Formula; Symmetry; Theory; Density of states within about 0.2 eV of the Fermi level [states/eV per atom]
Ag3Mo2Rh3; Amm2, no. 38; DFT (r2SCAN); 0.877